DFT results

supported Ni_6 cluster on NH₂- and NH-covered β-Si₃N₄(101̄0) (4.5 and 4.5 per nm², respectively), lowest-energy isomer identified, without surface reaction by PBEsol (remark: the same calculation in r2SCAN+rVV10 missed its lab check; an atom lies within the surface; rests on an intact structure that is metastable against reacting with the surface) -> fragmentation energy, N → 4 + 2 atoms, both fragments adsorbed 2.38 eV